First-principles data

compound  case  functional  IP [eV]
tetragonal ZrO2  (100) surface plane, 5.4 Å thick film  HSE06@PBE  5.89